r2SCANh run on Fr5BrClI3 (P1), Cm ordering, 42% unlike pairs (remark: doubtful: it includes the strain energy of another functional's geometry) finished: energy relative to the Cm order with 37% unlike pairs = -0.151 meV/atom
HSE06 run on ZnCd3MgS3Se2 (P1), P1 ordering, 47% unlike pairs finished: energy relative to the Cm order with 37% unlike pairs = -10.84 meV/atom